Relaxed structures from a DFT study of the recoil ejection of Si from the surface of initially bare β-Si3N4(10-10), then modified (2 N replaced by 3 O: 3.0 per nm²)

They can include metastable forms, forms that only their symmetry keeps from distorting, and reference structures, such as a clean host or a free molecule. Many lattices were held, and may come from another functional. Learned potentials proposed many of the starting structures, and made any amorphous part.

A slab (12 H, 40 N, 12 O and 36 Si atoms), relaxed in r2SCAN with the first 48 atoms held:
100
Lattice="11.5584 0 0 -1.5723 11.451 0 0 0 22.2" pbc="T T F"
H 10.957 0.417 2
H 8.768 2.325 2
H 6.58 4.234 2
H 4.391 6.142 2
H 2.203 8.051 2
H 0.014 9.96 2
H 4.838 0.961 3.159
H 2.649 2.869 3.159
H 0.461 4.778 3.159
H 9.831 6.686 3.159
H 7.642 8.595 3.159
H 5.454 10.504 3.159
Si 10.872 0.317 3.477
Si 8.683 2.225 3.477
Si 6.495 4.134 3.477
Si 4.306 6.042 3.477
Si 2.118 7.951 3.477
Si -0.071 9.859 3.477
N 5.232 0.477 3.956
N 9.247 0.663 3.975
N 3.044 2.386 3.956
N 7.058 2.571 3.975
N 0.855 4.294 3.956
N 4.87 4.48 3.975
N 10.225 6.203 3.956
N 2.681 6.388 3.975
N 8.037 8.111 3.956
N 0.493 8.297 3.975
N 5.848 10.02 3.956
N 9.863 10.205 3.975
N 0.355 1.511 4.179
N 9.725 3.42 4.179
N 7.536 5.328 4.179
N 5.348 7.237 4.179
N 3.159 9.145 4.179
N 0.971 11.054 4.179
Si 1.998 1.187 4.629
Si -0.191 3.095 4.629
Si 9.18 5.003 4.629
Si 6.991 6.912 4.629
Si 4.803 8.82 4.629
Si 2.614 10.729 4.629
Si 6.138 1.516 4.997
Si 3.95 3.425 4.997
Si 1.761 5.333 4.997
Si -0.427 7.242 4.997
Si 8.943 9.15 4.997
Si 6.754 11.059 4.997
N 2.872 4.419 5.947
N 7.242 0.597 5.961
N 5.066 2.508 5.951
N 0.683 6.327 5.966
N 10.056 8.242 5.954
N 7.864 10.145 5.976
N 2.269 1.309 6.311
N 0.037 3.254 6.295
N 2.702 10.867 6.348
N 9.297 4.992 6.381
N 7.026 6.9 6.412
N 4.967 8.867 6.354
Si 1.134 2.273 7.149
Si 3.838 9.881 7.183
Si 10.479 4.088 7.289
Si 8.199 5.964 7.328
Si 3.177 0.286 7.374
Si 5.963 7.885 7.399
Si 7.227 0.655 7.709
O 0.286 1.021 7.715
Si 5.036 2.53 7.683
Si 2.904 4.477 7.681
Si 0.69 6.358 7.712
Si 10.072 8.291 7.698
Si 7.839 10.193 7.729
N 2.823 8.768 7.889
O 1.899 3.262 8.197
N 4.5 4.114 8.163
O -0.307 5.175 8.23
N 2.311 5.991 8.243
O 9.072 7.085 8.171
N 0.11 7.918 8.239
O 6.864 8.974 8.244
O 4.667 10.88 8.181
N 8.82 0.302 8.274
O 4.041 1.354 8.259
N 6.617 2.171 8.262
O 9.98 2.883 8.251
N 9.474 9.843 8.262
N 7.328 4.923 8.361
N 4.992 6.861 8.613
N 0.62 10.686 8.55
Si -1.169 11.226 8.73
Si 3.231 7.351 8.8
Si 1.344 9.008 8.781
Si 5.668 5.173 8.891
Si 9.648 1.551 9.163
Si 7.32 3.367 9.318
O 10.915 0.653 9.835
O 2.153 8.037 9.976
O 8.498 2.44 10.056
O 6.109 4.133 10.198
